{"formula": "WTaO4", "sg": "#65", "case": "(0 1 0) facet, film thickness 3.5 Å", "xc": "GGA-PBE", "work function [eV]": 5.09}
{"formula": "MoW2Si6", "sg": "#21", "case": "(0 0 1) facet, film thickness 13.2 Å", "xc": "vdW-DF-C09", "work function [eV]": 4.24}